Relaxed structures from a DFT study of these cases:
- Al on Si's site with added H near the interface of nitrided SiO2 on the polar faces of 4H-SiC
- Al on Si's site near the interface of nitrided SiO2 on the polar faces of 4H-SiC

They can include metastable forms and reference structures, such as a clean host or a free molecule. Learned potentials proposed many of the starting structures, and made any amorphous part.

A periodic cell (AlC83H4N13O62Si121, charge +1, net moment 1 μB), relaxed in HSE06:
284
Lattice="11.0972 0 0 -0.4268 11.089 0 -0.4669 -0.38 26.8402" pbc="T T T"
C 7.981 0.707 0.559
C 2.022 2.068 0.731
C 3.278 7.298 0.703
C 0.196 7.954 0.685
C 10.121 2.947 0.816
C 6.327 6.524 0.762
N 4.996 1.383 0.95
C 1.205 5.066 0.882
N 8.363 8.795 0.908
N 5.395 9.574 0.894
N 10.536 10.979 0.919
N 7.082 3.614 0.988
N 4.182 4.29 0.998
N 9.236 5.832 1.026
N 2.441 10.257 0.966
Si 9.721 1.142 1.321
Si 5.016 7.861 1.299
Si 1.982 8.557 1.341
Si 10.036 9.296 1.304
Si 7.093 10.016 1.27
Si 1.569 0.332 1.374
Si 6.672 1.908 1.363
Si 3.75 2.595 1.381
Si 0.756 3.339 1.437
Si 8.761 4.143 1.437
Si 5.831 4.785 1.449
Si 2.936 5.524 1.439
Si 8.035 7.085 1.415
Si 4.129 10.765 1.383
Si -0.171 6.261 1.47
C 9.674 1.142 3.226
C 4.982 7.781 3.215
C 1.982 8.504 3.24
C 10.114 9.248 3.218
C 7.118 10.038 3.2
C 1.568 0.386 3.266
C 6.7 1.863 3.256
C 3.703 2.597 3.278
C 0.734 3.344 3.309
C 8.813 4.096 3.303
C 5.843 4.836 3.316
C 2.872 5.572 3.309
C -0.132 6.304 3.321
C 7.965 7.066 3.29
C 4.131 10.741 3.271
Si 8.827 10.495 3.85
Si 6.266 0.148 3.888
Si 3.276 0.876 3.907
Si 0.289 1.61 3.888
Si 8.396 2.36 3.892
Si 5.417 3.096 3.906
Si 2.447 3.837 3.918
Si 10.524 4.581 3.901
Si 7.543 5.338 3.925
Si 4.572 6.071 3.913
Si 1.579 6.795 3.91
Si 9.675 7.551 3.904
Si 6.687 8.307 3.867
Si 3.699 9.013 3.873
Si 0.71 9.744 3.877
C 6.266 0.144 5.792
C 3.278 0.878 5.806
C 0.289 1.62 5.789
C 8.404 2.359 5.789
C 5.423 3.1 5.796
C 2.431 3.841 5.81
C 10.51 4.605 5.773
C 7.541 5.334 5.809
C 4.568 6.07 5.804
C 1.575 6.798 5.803
C 9.67 7.553 5.792
C 6.683 8.291 5.777
C 3.7 9.01 5.784
C 0.714 9.74 5.774
C 8.825 10.49 5.76
Si 0.681 3.379 6.318
Si 1.571 0.369 6.408
Si 9.679 1.116 6.389
Si 6.699 1.865 6.415
Si 3.723 2.6 6.425
Si 8.815 4.095 6.393
Si 5.84 4.83 6.422
Si 2.865 5.573 6.414
Si -0.146 6.33 6.395
Si 7.964 7.059 6.414
Si 4.985 7.791 6.419
Si 1.998 8.52 6.42
Si 10.104 9.268 6.408
Si 7.119 10.006 6.406
Si 4.132 10.734 6.418
H 1.757 3.28 8.122
C 0.677 3.484 8.225
C 1.551 0.257 8.273
C 9.702 1.104 8.277
C 6.725 1.863 8.31
C 3.792 2.622 8.301
C 8.843 4.094 8.275
C 5.853 4.833 8.315
C 2.875 5.563 8.304
C -0.161 6.361 8.28
C 7.969 7.05 8.311
C 4.991 7.783 8.315
C 2.006 8.49 8.325
C 10.092 9.261 8.307
C 7.123 9.999 8.305
C 4.135 10.73 8.322
Si 7.993 0.629 8.932
Si 5.02 1.372 8.939
Si 10.085 2.825 8.858
Si 7.134 3.596 8.927
Si 1.137 5.206 8.884
Si 9.257 5.822 8.922
Si 6.269 6.552 8.942
Si 0.278 8.052 8.945
Si 8.4 8.771 8.937
Si 5.418 9.5 8.948
Si -0.55 10.961 8.937
Al 2.145 1.887 9.032
Si 4.158 4.324 8.956
Si 3.294 7.278 8.956
Si 2.427 10.201 8.953
C 10.085 2.838 10.71
C -0.104 -0.101 10.85
C 7.995 0.634 10.831
C 4.996 1.366 10.844
C 7.138 3.597 10.824
C 1.161 5.128 10.75
C 9.271 5.806 10.826
C 6.276 6.545 10.841
C 8.415 8.78 10.834
C 4.151 4.327 10.871
C 3.283 7.271 10.865
C 0.281 8.027 10.857
C 5.417 9.484 10.851
C 2.426 10.229 10.877
C 2.031 2.079 10.957
Si 0.697 3.381 11.098
Si 9.714 1.132 11.434
Si 6.709 1.872 11.443
Si 8.854 4.072 11.414
Si 7.988 7.052 11.432
Si 3.74 2.608 11.514
Si 5.872 4.824 11.482
Si 2.858 5.546 11.492
Si -0.13 6.299 11.476
Si 4.991 7.751 11.497
Si 1.989 8.491 11.492
Si 10.115 9.278 11.481
Si 7.123 9.998 11.456
Si 4.147 10.723 11.471
Si 1.585 0.358 11.564
C 0.825 3.25 12.861
C 9.746 1.159 13.328
C 6.708 1.878 13.311
C 8.923 4.037 13.329
C 8.009 7.053 13.296
C 7.121 10.003 13.341
C 3.736 2.6 13.413
C 5.927 4.823 13.396
C 2.84 5.492 13.425
C -0.112 6.241 13.425
C 4.979 7.713 13.418
C 1.977 8.467 13.376
C 10.123 9.301 13.39
C 4.152 10.702 13.362
C 1.612 0.378 13.535
Si -0.39 4.407 13.842
Si 0.375 1.778 13.886
Si 8.428 2.344 13.921
Si 2.28 3.727 13.883
Si 7.68 5.329 13.916
Si 3.694 8.97 13.937
Si 8.813 10.541 13.948
Si 6.273 0.155 13.954
Si 3.362 0.87 14.036
Si 5.464 3.121 14.019
Si 9.679 7.577 13.959
Si 6.709 8.258 13.971
Si 4.573 5.953 14.062
Si 1.584 6.72 14.09
Si 0.728 9.71 14.093
C 0.742 3.295 15.084
O 7.992 5.429 15.522
H 6.729 8.251 15.451
O 8.423 2.188 15.556
O 3.49 8.928 15.555
O 8.57 10.741 15.577
N 6.325 0.414 15.691
O 3.667 0.964 15.652
O 4.556 5.653 15.693
N 9.52 7.758 15.666
N 5.415 3.1 15.771
N 0.745 9.399 15.826
N 1.644 6.775 15.861
Si 7.946 0.758 16.196
H 0.623 3.35 16.166
Si 5.087 1.464 16.313
Si 2.142 8.417 16.299
Si 9.014 6.296 16.429
Si 5.031 4.489 16.749
O 10.392 5.419 16.666
Si -0.612 8.755 16.709
Si 0.627 6.238 17.186
O 6.138 5.184 17.71
O 8.252 6.74 17.746
O 0.03 7.655 17.721
O 7.934 0.879 17.77
O 3.936 3.919 17.837
O 2.591 8.401 17.822
O 9.786 9.677 17.831
O 4.932 1.518 17.922
Si 6.899 6.349 18.53
O 1.163 5.638 18.611
O 5.997 7.683 18.684
O 0.293 0.641 18.817
Si 4.007 2.578 18.764
O 2.528 1.966 18.942
Si 10.024 10.465 19.221
Si 7.633 0.381 19.271
O 6.038 10.34 19.299
Si 2.478 8.84 19.359
O 2.079 10.404 19.367
Si 1.733 0.725 19.562
Si 5.553 8.84 19.73
O 9.009 -0.26 19.771
O 7.455 5.81 19.935
Si 0.691 6.362 20.034
O 3.964 8.763 19.969
O 7.422 1.721 20.137
O 10.153 6.198 20.124
O 1.439 7.822 20.083
O 4.612 2.793 20.232
O -0.368 9.819 20.566
Si 8.815 5.505 20.758
O 8.928 3.878 20.854
O 6.233 8.468 21.136
O 1.43 0.865 21.157
Si 7.918 2.702 21.339
O 1.199 5.655 21.401
Si 5.127 2.613 21.752
Si 0.215 10.689 21.831
O 6.547 3.382 21.887
O 5.439 1.076 22.172
O 8.574 6.108 22.226
O 7.621 10.42 22.162
O 8.64 1.837 22.503
Si 6.621 9.209 22.5
O 10.533 0.073 22.768
O 3.994 3.123 22.765
O 1.262 9.929 22.805
Si 8.976 0.335 23.006
Si 1.295 5.776 23.006
O 5.335 9.815 23.255
O 7.349 8.152 23.431
Si 5.289 0.235 23.545
O 1.84 4.368 23.543
Si 7.733 6.601 23.492
O 2.338 6.919 23.46
O 6.399 5.707 23.685
O -0.093 6.112 23.75
O 3.732 0.212 23.886
Si 3.19 3.665 24.044
Si 2.035 10.364 24.166
O 8.626 0.02 24.572
O 4.579 7.322 24.692
O 6.144 0.864 24.79
O 4.198 4.688 24.788
Si 5.29 5.871 24.836
O 8.64 6.538 24.808
Si 2.985 7.528 24.798
O 2.55 9.057 24.937
O 1.513 0.145 25.136
O 2.65 2.545 25.081
Si 10.124 6.053 25.103
O -0.05 2.174 25.23
O 8.274 2.367 25.366
Si 7.605 0.867 25.517
O 9.975 4.477 25.49
Si 1.427 1.664 25.69
Si 9.734 2.917 25.836
O 2.537 6.718 26.141
O -0.3 7.147 26.136
O 6.103 5.883 26.226
H 0.781 4.688 26.633

A periodic cell (AlC83H4N13O62Si121, charge +1, net moment 1 μB), relaxed in HSE06:
284
Lattice="11.0972 0 0 -0.4268 11.089 0 -0.4669 -0.38 26.8402" pbc="T T T"
C 7.988 0.701 0.557
C 2.03 2.062 0.729
C 3.286 7.293 0.7
C 0.203 7.947 0.688
C 10.129 2.94 0.816
C 6.336 6.519 0.761
N 5.006 1.378 0.947
C 1.213 5.06 0.883
N 8.371 8.789 0.909
N 5.404 9.569 0.892
N 10.543 10.971 0.918
N 7.093 3.609 0.991
N 4.192 4.285 0.996
N 9.245 5.825 1.029
N 2.45 10.251 0.963
Si 9.728 1.135 1.318
Si 5.025 7.856 1.297
Si 1.991 8.551 1.341
Si 10.044 9.289 1.306
Si 7.101 10.01 1.269
Si 1.577 0.325 1.37
Si 6.681 1.902 1.362
Si 3.759 2.589 1.376
Si 0.765 3.332 1.436
Si 8.772 4.137 1.441
Si 5.84 4.78 1.448
Si 2.945 5.519 1.436
Si 8.044 7.079 1.415
Si 4.138 10.76 1.38
Si -0.163 6.252 1.475
C 9.68 1.134 3.225
C 4.99 7.777 3.213
C 1.99 8.498 3.239
C 10.123 9.241 3.22
C 7.125 10.032 3.2
C 1.578 0.378 3.262
C 6.709 1.857 3.254
C 3.713 2.592 3.273
C 0.745 3.335 3.309
C 8.826 4.089 3.31
C 5.853 4.832 3.315
C 2.881 5.568 3.306
C -0.122 6.293 3.328
C 7.975 7.06 3.291
C 4.138 10.736 3.268
Si 6.273 0.142 3.887
Si 3.284 0.872 3.905
Si 0.297 1.598 3.881
Si 8.404 2.353 3.892
Si 5.428 3.092 3.903
Si 2.46 3.833 3.909
Si 10.539 4.568 3.913
Si 7.553 5.333 3.925
Si 4.582 6.068 3.911
Si 1.59 6.79 3.91
Si 9.685 7.542 3.907
Si 6.695 8.302 3.866
Si 3.706 9.009 3.872
Si 0.719 9.738 3.877
Si 8.834 10.487 3.85
C 6.27 0.141 5.791
C 3.284 0.879 5.803
C 0.296 1.594 5.779
C 8.408 2.35 5.789
C 5.436 3.099 5.791
C 2.458 3.838 5.8
C 10.544 4.572 5.796
C 7.554 5.33 5.808
C 4.578 6.068 5.801
C 1.587 6.795 5.804
C 9.682 7.54 5.797
C 6.691 8.286 5.777
C 3.707 9.008 5.782
C 0.721 9.732 5.774
C 8.83 10.481 5.76
Si 0.75 3.319 6.313
Si 1.578 0.359 6.41
Si 9.68 1.107 6.389
Si 6.701 1.861 6.418
Si 3.738 2.604 6.424
Si 8.817 4.082 6.394
Si 5.848 4.829 6.421
Si 2.876 5.572 6.412
Si -0.128 6.32 6.397
Si 7.973 7.055 6.416
Si 4.991 7.791 6.418
Si 2.005 8.519 6.423
Si 10.112 9.261 6.41
Si 7.121 10.001 6.406
Si 4.135 10.734 6.418
H -0.137 4.197 7.899
C 0.605 3.462 8.242
C 1.543 0.319 8.277
C 9.673 1.088 8.277
C 6.703 1.865 8.312
C 3.78 2.649 8.29
C 8.804 4.091 8.283
C 5.848 4.845 8.312
C 2.893 5.579 8.299
C -0.136 6.332 8.292
C 7.975 7.051 8.312
C 4.991 7.79 8.313
C 2.003 8.515 8.326
C 10.097 9.259 8.307
C 7.115 9.995 8.304
C 4.127 10.739 8.318
Si -0.125 -0.12 8.935
Si 7.966 0.622 8.934
Si 4.985 1.384 8.937
Al 2.01 2.106 8.873
Si 9.995 2.793 8.894
Si 7.105 3.601 8.931
Si 4.159 4.337 8.95
Si 1.206 5.198 8.924
Si 9.252 5.82 8.935
Si 6.269 6.559 8.944
Si 0.282 8.048 8.947
Si 8.4 8.775 8.939
Si 5.408 9.507 8.947
Si 3.295 7.301 8.958
Si 2.412 10.248 8.952
C 10.059 2.837 10.726
C -0.117 -0.096 10.846
C 7.98 0.636 10.832
C 4.982 1.373 10.838
C 7.124 3.602 10.827
C 1.162 5.133 10.766
C 9.266 5.807 10.834
C 6.271 6.551 10.842
C 8.408 8.784 10.834
C 5.407 9.49 10.85
C 2.019 2.093 10.893
C 4.146 4.338 10.864
C 3.277 7.278 10.866
C 0.274 8.031 10.857
C 2.416 10.239 10.87
Si 0.68 3.383 11.093
Si 9.698 1.129 11.444
Si 6.693 1.876 11.443
Si 8.837 4.076 11.429
Si 7.982 7.057 11.437
Si 1.576 0.376 11.534
Si 3.723 2.616 11.491
Si 5.863 4.831 11.485
Si 2.859 5.553 11.503
Si -0.134 6.305 11.484
Si 4.985 7.758 11.498
Si 1.982 8.502 11.49
Si 10.109 9.283 11.48
Si 7.112 10.001 11.457
Si 4.135 10.731 11.466
C 0.813 3.252 12.841
C 9.734 1.161 13.333
C 6.695 1.883 13.31
C 8.914 4.041 13.338
C 8.002 7.057 13.299
C 7.112 10.006 13.342
C 3.719 2.606 13.394
C 5.918 4.829 13.397
C 2.834 5.497 13.43
C -0.118 6.243 13.428
C 4.971 7.718 13.418
C 1.97 8.474 13.373
C 10.115 9.305 13.388
C 4.142 10.708 13.356
C 1.602 0.39 13.515
Si -0.385 4.398 13.845
Si 0.367 1.79 13.881
Si 8.415 2.347 13.924
Si 2.26 3.728 13.876
Si 7.673 5.333 13.922
Si 3.686 8.978 13.934
Si 6.261 0.159 13.952
Si 3.35 0.878 14.022
Si 5.447 3.125 14.01
Si 9.675 7.58 13.96
Si 6.701 8.262 13.974
Si 8.803 10.543 13.951
Si 4.565 5.958 14.065
Si 1.577 6.727 14.09
Si 0.722 9.721 14.084
C 0.732 3.299 15.094
O 7.983 5.438 15.527
H 6.72 8.254 15.453
O 3.652 0.971 15.64
O 8.407 2.189 15.559
O 3.484 8.937 15.552
O 8.556 10.74 15.579
N 6.311 0.417 15.688
O 4.552 5.663 15.697
N 9.514 7.765 15.667
N 5.396 3.104 15.763
N 0.738 9.411 15.819
N 1.639 6.786 15.86
Si 7.931 0.758 16.197
H 0.639 3.335 16.178
Si 5.07 1.468 16.305
Si 2.135 8.429 16.297
Si 9.009 6.304 16.431
Si 5.025 4.494 16.748
O 10.386 5.428 16.671
Si -0.616 8.764 16.705
Si 0.623 6.247 17.184
O 6.137 5.182 17.709
O 8.247 6.747 17.749
O 0.029 7.666 17.719
O 7.921 0.876 17.77
O 3.933 3.925 17.841
O 2.585 8.418 17.819
O 9.783 9.686 17.828
O 4.918 1.519 17.915
Si 6.896 6.347 18.53
O 1.163 5.647 18.608
O 5.991 7.679 18.688
O 0.293 0.645 18.819
Si 4.003 2.582 18.764
O 2.523 1.976 18.952
Si 10.023 10.47 19.22
Si 7.629 0.38 19.273
O 6.036 10.338 19.306
Si 2.475 8.847 19.359
O 2.08 10.412 19.377
Si 1.73 0.732 19.567
Si 5.549 8.838 19.734
O 9.008 -0.255 19.771
O 7.455 5.806 19.934
Si 0.69 6.367 20.032
O 3.96 8.763 19.97
O 7.42 1.722 20.138
O 10.153 6.199 20.122
O 1.437 7.827 20.082
O 4.619 2.791 20.23
O -0.369 9.821 20.564
Si 8.816 5.504 20.757
O 8.931 3.877 20.855
O 6.227 8.463 21.14
O 1.424 0.87 21.162
Si 7.92 2.7 21.339
O 1.2 5.658 21.399
Si 5.131 2.611 21.75
Si 0.215 10.688 21.831
O 6.55 3.38 21.89
O 5.443 1.074 22.172
O 8.578 6.109 22.224
O 7.621 10.416 22.16
O 8.643 1.833 22.502
Si 6.622 9.206 22.501
O 10.533 0.065 22.771
O 3.997 3.12 22.762
O 1.265 9.927 22.801
Si 8.976 0.33 23.004
Si 1.299 5.775 23.003
O 5.337 9.814 23.26
O 7.351 8.15 23.433
Si 5.292 0.234 23.545
O 1.844 4.366 23.539
Si 7.738 6.599 23.492
O 2.344 6.915 23.459
O 6.404 5.704 23.685
O -0.087 6.11 23.751
O 3.734 0.211 23.885
Si 3.194 3.663 24.041
Si 2.039 10.362 24.163
O 8.626 0.015 24.57
O 4.585 7.319 24.693
O 6.146 0.864 24.791
O 4.201 4.685 24.785
Si 5.295 5.867 24.835
O 8.645 6.535 24.807
Si 2.991 7.525 24.796
O 2.556 9.055 24.933
O 1.518 0.141 25.134
O 2.653 2.543 25.078
Si 10.129 6.049 25.104
O -0.045 2.17 25.23
O 8.279 2.363 25.367
Si 7.608 0.864 25.516
O 9.98 4.473 25.491
Si 1.432 1.66 25.687
Si 9.739 2.913 25.836
O 2.542 6.717 26.14
O -0.295 7.139 26.14
O 6.109 5.877 26.225
H 0.785 4.683 26.634

A periodic cell (AlC83H4N13O62Si121), relaxed in HSE06:
284
Lattice="11.0972 0 0 -0.4268 11.089 0 -0.4669 -0.38 26.8402" pbc="T T T"
C 7.987 0.702 0.556
C 2.028 2.063 0.726
C 3.285 7.293 0.7
C 0.202 7.949 0.683
C 10.127 2.941 0.812
C 6.332 6.519 0.76
N 5.003 1.377 0.945
C 1.211 5.061 0.877
N 8.369 8.789 0.903
N 5.402 9.568 0.889
N 10.542 10.973 0.913
N 7.088 3.609 0.983
N 4.189 4.285 0.991
N 9.243 5.827 1.02
N 2.448 10.251 0.96
Si 9.727 1.135 1.321
Si 5.023 7.856 1.302
Si 1.989 8.551 1.341
Si 10.042 9.29 1.305
Si 7.1 10.009 1.272
Si 1.575 0.325 1.373
Si 6.679 1.903 1.364
Si 3.757 2.589 1.38
Si 0.763 3.334 1.437
Si 8.768 4.138 1.439
Si 5.837 4.78 1.448
Si 2.943 5.519 1.438
Si 8.041 7.079 1.415
Si 4.136 10.759 1.383
Si -0.165 6.255 1.471
C 9.681 1.135 3.222
C 4.989 7.775 3.213
C 1.99 8.496 3.235
C 10.12 9.242 3.213
C 7.125 10.031 3.198
C 1.575 0.379 3.26
C 6.709 1.857 3.252
C 3.711 2.591 3.272
C 0.741 3.338 3.303
C 8.821 4.09 3.3
C 5.851 4.832 3.311
C 2.879 5.566 3.304
C -0.125 6.298 3.317
C 7.972 7.059 3.288
C 4.139 10.734 3.266
Si 6.274 0.142 3.89
Si 3.284 0.87 3.905
Si 0.297 1.604 3.889
Si 8.405 2.355 3.895
Si 5.427 3.091 3.905
Si 2.455 3.831 3.918
Si 10.532 4.574 3.904
Si 7.55 5.332 3.928
Si 4.58 6.065 3.916
Si 1.586 6.788 3.912
Si 9.682 7.544 3.907
Si 6.694 8.301 3.871
Si 3.705 9.007 3.875
Si 0.717 9.735 3.875
Si 8.835 10.489 3.853
C 6.274 0.139 5.79
C 3.287 0.871 5.797
C 0.299 1.612 5.782
C 8.414 2.353 5.786
C 5.436 3.095 5.786
C 2.443 3.834 5.803
C 10.52 4.597 5.77
C 7.55 5.328 5.808
C 4.576 6.063 5.802
C 1.582 6.789 5.8
C 9.677 7.546 5.79
C 6.69 8.285 5.777
C 3.707 9.003 5.781
C 0.72 9.727 5.763
C 8.834 10.484 5.758
Si 0.697 3.371 6.329
Si 1.579 0.356 6.401
Si 9.691 1.112 6.395
Si 6.71 1.861 6.418
Si 3.737 2.595 6.42
Si 8.826 4.089 6.401
Si 5.849 4.823 6.427
Si 2.872 5.563 6.419
Si -0.139 6.321 6.401
Si 7.972 7.052 6.42
Si 4.991 7.784 6.423
Si 2.003 8.51 6.423
Si 10.112 9.261 6.412
Si 7.127 10.001 6.411
Si 4.139 10.728 6.42
C 1.558 0.232 8.247
H 1.748 3.274 8.224
C 0.669 3.487 8.208
C 9.712 1.103 8.275
C 6.738 1.859 8.307
C 3.817 2.616 8.276
C 8.85 4.089 8.277
C 5.86 4.827 8.315
C 2.879 5.553 8.3
C -0.157 6.357 8.28
C 7.975 7.044 8.313
C 4.995 7.776 8.314
C 2.011 8.477 8.322
C 10.098 9.256 8.307
C 7.13 9.995 8.305
C 4.142 10.724 8.318
Si 8.006 0.627 8.937
Si 5.034 1.369 8.938
Si 10.1 2.826 8.877
Si 7.144 3.593 8.936
Si 1.137 5.196 8.895
Si 9.264 5.814 8.934
Si 6.275 6.546 8.947
Si 8.407 8.767 8.942
Si -0.54 10.96 8.937
Al 2.203 1.833 9.014
Si 4.161 4.314 8.956
Si 3.297 7.266 8.96
Si 0.281 8.043 8.953
Si 5.424 9.495 8.95
Si 2.431 10.187 8.951
C 10.102 2.832 10.715
C 1.167 5.109 10.747
C -0.1 -0.103 10.846
C 8 0.632 10.832
C 5.004 1.364 10.839
C 7.149 3.596 10.83
C 9.276 5.801 10.834
C 6.279 6.542 10.842
C 8.417 8.777 10.835
C 5.419 9.481 10.85
C 2.057 2.049 10.877
C 4.152 4.321 10.866
C 3.285 7.265 10.866
C 0.281 8.016 10.863
C 2.427 10.22 10.871
Si 0.75 3.327 11.159
Si 9.721 1.138 11.439
Si 6.71 1.871 11.443
Si 8.876 4.063 11.439
Si 7.993 7.047 11.438
Si 1.594 0.381 11.546
Si 3.717 2.595 11.498
Si 5.871 4.818 11.482
Si 2.852 5.537 11.493
Si -0.12 6.276 11.497
Si 4.99 7.749 11.496
Si 1.989 8.49 11.492
Si 10.121 9.279 11.481
Si 7.125 9.999 11.455
Si 4.145 10.724 11.464
C 0.729 3.347 12.883
C 9.735 1.173 13.335
C 6.691 1.886 13.312
C 8.003 7.06 13.301
C 7.114 10.011 13.34
C 3.702 2.617 13.402
C 8.908 4.051 13.357
C 5.912 4.831 13.396
C 2.827 5.502 13.43
C -0.128 6.255 13.448
C 4.972 7.721 13.417
C 1.969 8.482 13.377
C 10.115 9.313 13.39
C 4.14 10.712 13.357
C 1.593 0.409 13.525
Si 6.26 0.163 13.946
Si 0.363 1.846 13.9
Si 8.414 2.358 13.924
Si 2.214 3.738 13.895
Si -0.374 4.389 13.912
Si 7.669 5.333 13.923
Si 3.686 8.981 13.931
Si 8.808 10.556 13.945
Si 3.341 0.889 14.022
Si 5.433 3.129 14.004
Si 9.68 7.585 13.96
Si 6.703 8.265 13.968
Si 4.556 5.959 14.056
Si 1.569 6.731 14.086
Si 0.72 9.74 14.082
C 0.735 3.303 15.194
H 6.718 8.262 15.448
O 7.964 5.455 15.535
O 3.653 0.968 15.643
O 8.399 2.192 15.562
O 3.486 8.935 15.553
O 8.557 10.742 15.578
N 6.31 0.414 15.688
O 4.553 5.667 15.695
N 9.509 7.778 15.672
N 5.396 3.105 15.764
N 0.739 9.419 15.822
N 1.634 6.791 15.865
Si 7.93 0.759 16.188
Si 5.07 1.468 16.298
H 0.722 3.268 16.282
Si 2.133 8.431 16.29
Si 8.993 6.322 16.431
Si 5.021 4.494 16.738
O 10.362 5.445 16.698
Si -0.615 8.771 16.702
Si 0.612 6.255 17.179
O 6.127 5.181 17.714
O 0.03 7.678 17.726
O 7.921 0.872 17.766
O 3.931 3.929 17.84
O 8.228 6.77 17.751
O 2.587 8.427 17.817
O 9.784 9.693 17.831
O 4.916 1.518 17.913
Si 6.883 6.351 18.525
O 1.157 5.654 18.608
O 5.969 7.676 18.696
O 0.282 0.66 18.829
Si 4.002 2.584 18.754
O 2.521 1.982 18.954
Si 10.017 10.477 19.218
Si 7.625 0.38 19.265
O 6.032 10.339 19.309
Si 2.467 8.854 19.353
O 2.068 10.419 19.377
Si 1.724 0.741 19.566
Si 5.537 8.841 19.735
O 9.002 -0.253 19.775
O 7.446 5.811 19.932
Si 0.684 6.376 20.023
O 3.948 8.778 19.979
O 7.414 1.722 20.134
O 10.146 6.207 20.123
O 1.431 7.836 20.084
O 4.615 2.789 20.226
O -0.376 9.828 20.565
Si 8.809 5.508 20.749
O 8.924 3.881 20.85
O 6.216 8.466 21.143
O 1.422 0.877 21.165
Si 7.916 2.701 21.331
O 1.192 5.665 21.393
Si 5.127 2.61 21.743
Si 0.211 10.695 21.829
O 6.546 3.38 21.887
O 5.442 1.075 22.17
O 8.571 6.108 22.221
O 7.619 10.415 22.161
O 8.639 1.835 22.495
Si 6.617 9.207 22.501
O 10.53 0.07 22.773
O 3.994 3.118 22.758
O 1.261 9.932 22.799
Si 8.972 0.333 23.002
Si 1.293 5.778 22.996
O 5.338 9.818 23.265
O 7.347 8.149 23.431
Si 5.291 0.238 23.546
O 1.842 4.369 23.527
Si 7.734 6.598 23.489
O 2.334 6.92 23.456
O 6.4 5.702 23.682
O -0.094 6.108 23.746
O 3.732 0.215 23.881
Si 3.189 3.664 24.034
Si 2.036 10.366 24.16
O 8.62 0.017 24.567
O 4.581 7.32 24.675
O 6.145 0.87 24.79
O 4.196 4.687 24.777
Si 5.29 5.87 24.831
O 8.642 6.535 24.803
Si 2.987 7.527 24.792
O 2.555 9.057 24.927
O 1.515 0.145 25.13
O 2.647 2.546 25.07
Si 10.126 6.049 25.102
O -0.047 2.171 25.226
O 8.278 2.364 25.362
Si 7.606 0.865 25.52
O 9.977 4.472 25.483
Si 1.429 1.662 25.689
Si 9.738 2.913 25.836
O 2.547 6.718 26.136
O -0.296 7.143 26.131
O 6.1 5.884 26.22
H 0.787 4.684 26.629
